Calculated properties

## NbPdPt (I4mm)
r2SCAN+rVV10 results
V/N: 15.9 A^3/atom

## Ti<sub>3</sub>HfCN<sub>3</sub> (P4/mmm)
DFT-HSE06 results
remark: without LO-TO splitting
ω<sub>max</sub>(Γ): 737 1/cm